Computed values

Calculations on ordered InAs₀.₇₅Sb₀.₂₅ [P-4m2] with mBEEF yield a calculated HOMO-LUMO energy gap ΔEHL of 0.000 eV.

Calculations on Hg substituting for In (site 2 of 2) in In3AlSb4 [I-42m] (1 in 12) with N12 yield a calculated HOMO-LUMO energy gap ΔEHL of 0.000 eV.

With GAM, we obtain for a phosphorus-on-sulfur substitution (site 3 of 3) in W₃MoS₃Te₅ [P1] (1/6 substitution) a calculated HOMO-LUMO energy gap ΔEHL of 0.000 eV.

With PBEsol, we obtain for a neutral nitrogen-on-phosphorus antisite (site 1 of 2) in Ga₇N₂P₂As₃ [P1] (supercell of 28 atoms) a calculated HOMO-LUMO energy gap ΔEHL of 0.000 eV.

With LDA, we obtain for a neutral sulfur monovacancy (site 3 of 3) in ordered MoS₁.₅Te₀.₅ [Pmc2₁] (supercell of 24 atoms) a calculated HOMO-LUMO energy gap ΔEHL of 0.068 eV.

Calculations on a silver-on-copper substitution in SrCu₄Sn [F-43m] (1/16 substitution) with PBEsol yield a calculated HOMO-LUMO energy gap ΔEHL of 0.000 eV.

Calculations on a neutral nitrogen monovacancy (site 1 of 8) in ScGa₅Al₂N₈ [Cm] (supercell of 32 atoms) with DD-r²SCANH yield a calculated HOMO-LUMO energy gap ΔEHL of 1.572 eV, a total spin moment per cell of 1 μB and a maximum site-projected spin moment of 0.167 μB.

Calculations on chalcopyrite ZnSnAs₂ with WC yield a calculated HOMO-LUMO energy gap ΔEHL of 0.029 eV.

With PBEsol, we obtain for a neutral Ca vacancy in CaMn2NAs [Cmcm] (30-atom cell) a calculated HOMO-LUMO energy gap ΔEHL of 0.000 eV.

Calculations on an antimony-on-zirconium substitution in ZrF₄ [I4₁/amd] (1/8 substitution) with LDA yield a calculated HOMO-LUMO energy gap ΔEHL of 0.244 eV.

With HSE06, we obtain for a sulfur-on-oxygen substitution in LuScO₂ [R-3m] (x_S = 3.12%) (remark: doubtful) a calculated HOMO-LUMO energy gap ΔEHL of 0.000 eV.

Calculations on a silicon-on-gallium substitution (next to 4 As) in In₂GaAs₂Sb [Pmm2] (1/4 substitution) with r2SCAN yield a calculated HOMO-LUMO energy gap ΔEHL of 0.000 eV.

With GAM, we obtain for I substituting for Te (next to 3 Ge and 3 Sb) in GeSb2Se2Te2 [Cm] (1 in 12) a calculated HOMO-LUMO energy gap ΔEHL of 0.000 eV.

Calculations on a neutral gallium-on-arsenic antisite (site 4 of 4) in ordered Ga₀.₂₅Al₀.₇₅As [P3m1] (supercell of 32 atoms) with HSE06 yield a calculated HOMO-LUMO energy gap ΔEHL of 0.000 eV.

With LDA, we obtain for a manganese-on-tantalum substitution in TaP [I4₁md] (x_Mn = 25%) a calculated HOMO-LUMO energy gap ΔEHL of 0.000 eV.

Calculations on a neutral In interstitial in In6NP3As2 [Pm] (24-atom cell) with HSE06 yield a calculated HOMO-LUMO energy gap ΔEHL of 0.000 eV.

Calculations on U₃Pd₃Sb₄ [I-43d] with PBEsol yield a calculated HOMO-LUMO energy gap ΔEHL of 0.000 eV.

With LDA, we obtain for a cadmium-on-manganese substitution (next to 4 Co and 4 Mn) in Mn₂CoAl [F-43m] (1/16 substitution) (remark: doubtful) a calculated HOMO-LUMO energy gap ΔEHL of 0.000 eV.

With DD-PBE0, we obtain for an arsenic-on-carbon substitution (site 2 of 2) in AgC₂N₃ [Pnma] (1/16 substitution) a calculated HOMO-LUMO energy gap ΔEHL of 2.439 eV, a total spin moment per cell of 1 μB and a maximum site-projected spin moment of 0.532 μB.

With r²SCAN+rVV10, we obtain for In substituting for Sn in CdSnPSb [I212121] (1 in 8) a calculated HOMO-LUMO energy gap ΔEHL of 0.000 eV.

With HSE06, we obtain for a carbon-on-nitrogen substitution (next to 3 Ta and 3 V) in Ta₂NbVN₄ [P-6m2] (1/16 substitution) a calculated HOMO-LUMO energy gap ΔEHL of 0.000 eV.

With PBEsol, we obtain for a neutral phosphorus monovacancy in InGa₂PAs₂ [Cm] (supercell of 36 atoms) a calculated HOMO-LUMO energy gap ΔEHL of 0.000 eV.

Calculations on Zn substituting for Ga (site 1 of 2) in GaB2P3 [P3m1] (1 in 8) with HSE06 yield a calculated HOMO-LUMO energy gap ΔEHL of 0.000 eV.

Calculations on Bi substituting for Sn (site 3 of 4) in HfSn4S3Se7 [P3m1] (1 in 12) with LDA yield a calculated HOMO-LUMO energy gap ΔEHL of 0.000 eV.

With ωB97X, we obtain for an aluminum-on-germanium substitution in K₂Cu₂GeS₄ [P2/c] (1/4 substitution) a calculated HOMO-LUMO energy gap ΔEHL of 4.724 eV, a total spin moment per cell of 1 μB and a maximum site-projected spin moment of 0.166 μB.

With HISS, we obtain for a neutral sulfur monovacancy (site 1 of 5) in W₃MoS₅Te₃ [P3m1] (supercell of 36 atoms) a calculated HOMO-LUMO energy gap ΔEHL of 0.019 eV.

Calculations on NaVF₄ [P2₁/c] with B3LYP yield a calculated HOMO-LUMO energy gap ΔEHL of 3.248 eV and a maximum site-projected spin moment of 1.611 μB.

Calculations on a tellurium-on-silicon substitution in β-MoSi₂ (1/18 substitution) with r²SCAN+rVV10 yield a calculated HOMO-LUMO energy gap ΔEHL of 0.000 eV.

With HSE06, we obtain for a tin-on-antimony substitution in Sr₂ZnSb₂ [Ibam] (1/12 substitution) a calculated HOMO-LUMO energy gap ΔEHL of 0.000 eV.

Calculations on a nitrogen-on-oxygen substitution (3-fold site) in CaH₂PbO₂Br₂ [Cm] (1/8 substitution) with HSE06 yield a calculated HOMO-LUMO energy gap ΔEHL of 2.110 eV and a total spin moment per cell of 1 μB.

Calculations on a niobium-on-chromium substitution in VMo₂CrO₆ [R3] (1/4 substitution) with mBEEF (remark: doubtful: the moment doesn't fit the electron count, so bands are partly filled on this k-mesh) yield a calculated HOMO-LUMO energy gap ΔEHL of 0.000 eV.

Calculations on a neutral N vacancy (site 4 of 4) in ScIn6GaN8 [C2/m] (32-atom cell) with BEEF-vdW yield a calculated HOMO-LUMO energy gap ΔEHL of 0.000 eV.